Computed values

| Formula | Theory | Remark | Result |
|---|---|---|---|
| low-density amorphous InGaZnO4 (mass density 4.75 g/cm³) containing an H_i defect | HSE06 (relaxed in HSE06) | a learned potential made the glass; not checked against measurements | site-to-site standard deviation of the minimum single-hop proton migration barrier to another O, q = +1 0.27 eV |
| two H trapped at one O vacancy in amorphous Ga–Zn–O with an Ga:Zn cation ratio of 2:1 | HSE06 | a learned potential made the glass; not checked against measurements | standard deviation of the easiest single hop's barrier height over sites, for H hopping from metal to metal in charge state 0 0.29 eV; site-to-site SD of min. single-hop barrier (2 metal-bound H → H2, charge 0) 0.28 eV; between-site standard deviation of the minimum single-jump migration energy E_m for going from two H on metal atoms to one on metal and one in an OH group at charge 0 0.41 eV |
| an O vacancy holding one H in amorphous In-Zn oxide (In:Zn = 1:2) | HISS | a learned potential made the glass; not checked against measurements; in r2SCAN it would probably ionise first at some sites | standard deviation over sites of the lowest single-hop barrier, charge +1, from H on metal to a hydroxyl 0.51 eV; standard deviation of the easiest single hop's barrier height over sites, for H hopping from metal to metal in charge state +1 0.78 eV |
| oxygen vacancy in amorphous In–Zn–O (In:Zn = 1:3) | r2SCAN | a learned potential made the glass; not checked against measurements | σ over sites of the lowest single-hop barrier for vacancy migration, charge +2 0.36 eV |